| compound | space group | system | method | remark | result | measured |
|---|---|---|---|---|---|---|
| LaNi2SnP | P4/nmm, no. 129 | (100) surface plane, t_film = 6.4 Å | vdW-DF-cx | - | work function φ 3.31 eV | - |
| MgCo4Ge6 | I-42m, no. 121 | (001) surface plane, t_film = 12.9 Å | DFT-r2SCAN | - | surface energy γ 1.44 J m-2 | - |
| Sc3HfAl8 | Cm | neutral Sc vacancy (next to 12 Al, 1 Hf and 3 Sc), 36-atom cell, from the pure elements | GAM | doubtful: it includes the strain energy of another functional's geometry | formation energy E_f 4.80 eV | - |
| hexagonal ScRuSi | - | substitutional gallium impurity at the silicon site (9-fold site), on 1 of 9 sublattice sites | DFT-HSE06 | - | near-Fermi-level density of states (DOS, window half-width ≈ 0.4 eV) 0.122 states/eV per atom | - |
| scandium oxyfluoride (ScOF) | P4_12_12, no. 92 | substitutional chlorine impurity at the oxygen site, doped with 12.5% chlorine | DFT-HSE06 | - | total spin magnetic moment of the cell 1 Bohr magnetons | - |
| BaScIrO6 | P312, no. 149 | (11-20) surface plane, t_film = 8.0 Å | DFT-r2SCAN | - | ⟨d_NN⟩ 1.931 Å; film thickness t from the outermost nuclear positions 8.192 Å; minimum distance between any two atoms 1.691 Å | - |
| As2S2Se | P21/c | sheet, 2 layers | r2SCAN+D3(BJ) | - | calculated E_g (direct) 1.923 eV | - |
| RuFeRhGa | F-43m, no. 216 | (110) surface plane, t_film = 8.4 Å | DFT-PBEsol | - | near-Fermi-level density of states (DOS, window half-width ≈ 0.2 eV) 0.919 states/eV per atom; spin polarization near E_F 21.56 %; maximum local spin moment 3.020 Bohr magnetons | - |
| Ba2UCuO6 | I4/m, no. 87 | - | DFT-r2SCAN | - | maximum local spin moment 0.646 Bohr magnetons | - |
| VSn2Se6 | P-31m, no. 162 | nanosheet, thickness of 2 layers | DFT (LDA) | - | work function φ 5.85 eV | - |
| Ba2AuZn3 | Fmmm, no. 69 | substitutional copper impurity at the gold site, on 1 of 4 sublattice sites | vdW-DF2 | - | near-Fermi-level density of states (DOS, window half-width ≈ 0.4 eV) 0.745 states/eV per atom | - |
| RbPS3 | Immm | (110) surface, 5.4 Å film | DFT-HSE06 | - | calculated band gap E_g 3.23 eV | - |
| Cu7In6 | R-3m, no. 166 | - | DFT-r2SCAN | - | near-Fermi-level density of states (DOS, window half-width ≈ 0.4 eV) 0.319 states/eV per atom | - |
| chalcopyrite silver thiogallate | - | - | DFT-HSE06 | - | calculated largest spacing between adjacent energy levels near the Fermi level 2.251 eV; calculated highest occupied to lowest unoccupied eigenvalue gap 2.251 eV | band gap 2.7 eV (300 K, thermal gap) |
| PdAuSn | I4mm, no. 107 | (110) surface plane, t_film = 12.5 Å | DFT-HSE06 | doubtful: it includes the strain energy of another functional's geometry | surface energy γ 0.50 J m-2 | - |
| Ag6ZnGa | P4/mmm, no. 123 | neutral hydrogen interstitial defect, 32 atoms/cell | r2SCAN+D4 | - | near-Fermi-level density of states (DOS, window half-width ≈ 0.4 eV) 0.260 states/eV per atom | - |
| Pt3Ni4 | Immm, no. 71 | (010) surface plane, t_film = 7.1 Å | DFT-r2SCAN | - | ⟨d_NN⟩ 2.509 Å; film thickness t from the outermost nuclear positions 5.297 Å; minimum distance between any two atoms 2.453 Å | - |
| SnPb5SeTe3S2 | Pm, no. 6 | - | DFT-HSE06 | - | average nearest-neighbor distance around Te (CN = 6) 3.200 Å; average nearest-neighbor distance around S (CN = 6) 3.179 Å | - |
| GdSbO4 | P2/c | - | DFT-PBEsol | - | volume per atom 12.8 Å³/atom | - |
| BaAu3Si | R3, no. 146 | neutral vacant gold site, 35-atom host supercell, chemical potentials taken from the elemental phases | DFT-PBEsol | - | formation energy E_f 0.51 eV | - |
| CaBi2O4 | C2/m, no. 12 | (001) surface plane, t_film = 6.1 Å | DFT-HSE06 | - | surface energy γ 0.19 J m-2 | - |
| MoTlOI4 | C2, no. 5 | nanosheet, thickness of 3 layers | PBEsol+DMFT | not the ground state | largest lasting magnetic moment of any d shell in the paramagnetic regime 0.932 Bohr magnetons; largest instantaneous d-electron local moment 1.796 Bohr magnetons | - |
| HfZr3CN3 | Pm-3m, no. 221 | neutral nitrogen on the carbon site, 32-atom host supercell, chemical potentials taken from the elemental phases | vdW-DF-C09 | doubtful: it includes the strain energy of another functional's geometry | formation energy E_f -2.35 eV | - |
| MoPt2SeS4Te | P1, no. 1 | - | r2SCAN+rVV10 | - | mixing energy relative to MoPt2Se5Te and MoPt2S5Te in the Cm structure -4.117 meV atom⁻¹ | - |